DFT results

reaction Ru(CH2CHCHCH2)(PhEt)(g) + 2 CH3OH(g) → Ru(s) + 6 C2H4(g) + 2 CO(g), PhEt: ethylbenzene by r²SCAN+rVV10//rev-vdW-DF2 (remark: this method missed its lab check, putting depositions too far uphill) -> electronic reaction energy 4.67 eV, reaction free energy with each gas at 1 bar (200 °C) 0.25 eV, reaction free energy with each gas at 1 bar (300 °C) -0.57 eV, reaction free energy with each gas at 1 bar (400 °C) -1.38 eV